crystal  symmetry  system  theory  result
Li$_3$Co$_2$(PO$_4$)(P$_2$O$_7$)  P1, #1  element: Li  r²SCAN+U  volume change upon lithium uptake relative to the lithium-free structure 12.7 %
β-LiFePO$_4$  -  -  r²SCAN+U  volume change upon lithium uptake relative to the lithium-free structure 9.1 %; average voltage for complete lithium deintercalation 3.30 V; average binding energy of the Li atoms 3.30 eV/atom; energy of the fully Li-extracted structure relative to competing phases -22 meV atom⁻¹; energy above hull (E$_{hull}$) of the Li-free host framework -22 meV atom⁻¹